Simulation summary

We ran BEEF-vdW on AgCuAu$_2$ [No. 25] and found that its formation enthalpy is 0.0 eV/atom.